substrate-free Hf0.5Zr0.5O2 film 6 cation layers thick, cut parallel to the (100) plane of the non-polar Pbcn crystal, indexed on a 4.9 × 5.7 × 5.2 Å cell, Hf and Zr in alternate planes, with 1 HF taken up on each face per 30 Å² cell; one-shot HSE06 on r2SCAN+rVV10 orbitals and geometries (remark: not checked against measurements); surface formation energy (mean of both faces, relative to the crystal and free HF at 0 K): 0.58 J/m^2; total energy referenced to the bulk monoclinic (P21/c) crystal and isolated HF molecules at T = 0 K: 262.6 meV per cation; parent-crystal ΔE vs. bulk monoclinic (P21/c): 82.2 meV per cation